Computed values

Task: estimate the r2SCAN result for BaGeIrO<sub>6</sub> (space group P312).
Answer: elastic constant C<sub>11</sub> 213 GPa, elastic constant C<sub>12</sub> 106 GPa, elastic constant C<sub>13</sub> 59.4 GPa, elastic constant C<sub>33</sub> 129 GPa, elastic constant C<sub>44</sub> 36.7 GPa and elastic constant C<sub>15</sub> -17.3 GPa

Q: What does r2SCAN give for AgCoY<sub>4</sub> (space group C2/c)?
A: The per-atom electron population of the occupied Y(4d) states is 2.1, the E<sub>F</sub>-referenced center of mass of the occupied Y 4d partial DOS is -1.40 eV, the per-atom electron population of the occupied Co(3d) states is 7.9, the E<sub>F</sub>-referenced center of mass of the occupied Co 3d partial DOS is -1.90 eV, the per-atom electron population of the occupied Ag(4d) states is 9.7 and the E<sub>F</sub>-referenced center of mass of the occupied Ag 4d partial DOS is -5.17 eV.

Task: estimate the HSE06 result for AlOPYb (space group Pmc2<sub>1</sub>).
Answer: computed smallest valence-to-conduction band separation at the same k-point 1.60 eV, computed E<sub>g</sub> (with SOC) 1.07 eV and computed smallest direct gap including spin–orbit coupling (SOC) 1.12 eV

Task: estimate the r2SCAN+rVV10 result for C<sub>5</sub>H<sub>5</sub>CoN<sub>2</sub>S<sub>2</sub> (space group P2<sub>1</sub>/c).
Answer: energy above hull (E<sub>hull</sub>) 399 meV per atom, cohesive energy 4.60 eV atom⁻¹ and mass per unit volume 2.07 g/cm3

Task: estimate the r2SCAN+rVV10 result for C<sub>14</sub>H<sub>8</sub>Cl<sub>2</sub>F<sub>4</sub>Hg<sub>2</sub>O<sub>2</sub> (space group Cc).
Answer: average volume of mercury atoms by Bader partitioning 24.7 Å3, average volume of hydrogen atoms by Bader partitioning 6.6 Å3, average volume of carbon atoms by Bader partitioning 9.4 Å3, average volume of oxygen atoms by Bader partitioning 15.8 Å3, average volume of chlorine atoms by Bader partitioning 28.8 Å3 and average volume of fluorine atoms by Bader partitioning 15.7 Å3

Q: What does r2SCAN+rVV10 give for EuGe2I6 (space group C2/m)?
A: The in-plane electron effective mass is 0.41 mₑ, the n-type DOS effective mass is 1.0 mₑ, the effective DOS N<sub>c</sub> (T = 300 K) is 2.7e+19 cm⁻³, the gap to the next-higher conduction band in the same spin channel is 0.28 eV, the opposite-spin CB edge relative to the overall CB minimum is 0.01 eV and the hole effective mass m<sub>h</sub>* is 13 mₑ.

Q: What does r2SCAN give for IrSc<sub>3</sub>Zr (space group C2/m)?
A: The per-atom electron population of the occupied Sc(3d) states is 1.8, the E<sub>F</sub>-referenced center of mass of the occupied Sc 3d partial DOS is -1.68 eV, the per-atom electron population of the occupied Zr(4d) states is 3.3, the E<sub>F</sub>-referenced center of mass of the occupied Zr 4d partial DOS is -1.00 eV, the per-atom electron population of the occupied Ir(5d) states is 8.1 and the E<sub>F</sub>-referenced center of mass of the occupied Ir 5d partial DOS is -3.09 eV.

Task: estimate the r2SCAN result for Ge<sub>2</sub>LaNi<sub>2</sub>Y (space group P-3m1).
Answer: spectral extent of optical hyperbolicity 0.00 eV and average imaginary part of the interband relative permittivity (800–2500 nm) 35

Task: estimate the HSE06 result for GeNaO<sub>5</sub>Tc (space group C2/c).
Answer: computed smallest valence-to-conduction band separation at the same k-point 1.06 eV

Task: estimate the r2SCAN result for Co<sub>2</sub>Y<sub>2</sub>Zn (space group P4/mbm).
Answer: average partial charge on yttrium by Bader partitioning 1.50 e, average partial charge on cobalt by Bader partitioning -1.12 e and average partial charge on zinc by Bader partitioning -0.76 e

Q: What does r2SCAN give for Ba<sub>6</sub>RhZn<sub>2</sub> (space group P2<sub>1</sub>/c)?
A: The site-resolved magnetic moment (Zn) is -0.08 Bohr magnetons.

Task: estimate the r2SCAN result for F<sub>5</sub>K<sub>2</sub>Na<sub>2</sub> (space group C2/m).
Answer: average volume of potassium atoms by Bader partitioning 18.9 Å3, average volume of sodium atoms by Bader partitioning 8.5 Å3 and average volume of fluorine atoms by Bader partitioning 17.1 Å3

Task: estimate the HSE06 result for AgBSe2 (space group P-1).
Answer: computed E<sub>gap</sub> 1.67 eV

Task: estimate the HSE06 result for TlCaMnBr5 (space group C2/c).
Answer: computed smallest valence-to-conduction band separation at the same k-point 4.89 eV and computed E<sub>g</sub> (with SOC) 4.55 eV

Q: What does r2SCAN shifted to the HSE06 gap give for alpha-P3N5 (space group C2/c)?
A: The 589 nm refractive index for polarization 54° off the c-axis is 1.88, the refractive index along the b axis at 589 nm is 1.92 and the n (λ = 589 nm, E at 28° to a) is 1.98.

Task: estimate the r2SCAN result for La5Ir2Ge5 (space group C2/m).
Answer: Drude plasma frequency 2.38 eV, RMS Fermi velocity 3.38 ×10⁵ m/s, ρλ 31.4 ×10⁻¹⁶ Ω m², lowest free-carrier plasma energy 1.80 eV, largest principal plasma frequency 2.88 eV and ρ × λ (best axis) 22.7 ×10⁻¹⁶ Ω m²